Calculated properties

According to HISS, Ni3Au3Ag2 (Fmm2) (remark: doubtful: the cell isn't fully relaxed) has a volume of 15.8 Å³ per atom.